Calculated properties

* orthorhombic PaFe2B6 [Immm, No. 71]: r2SCAN meta-GGA avg. Im ε_inter for λ from 800 to 2500 nm 33
* tetragonal MgPd6Pt [P4/mmm, No. 123]: r2SCAN meta-GGA avg. Im ε_inter for λ from 800 to 2500 nm 51
* trigonal Mo2Zn9Al3 [P-3m1, No. 164]: r2SCAN meta-GGA avg. Im ε_inter for λ from 800 to 2500 nm 13
* tetragonal ZrNiGe2 [P4/nmm, No. 129]: r2SCAN meta-GGA avg. Im ε_inter for λ from 800 to 2500 nm 40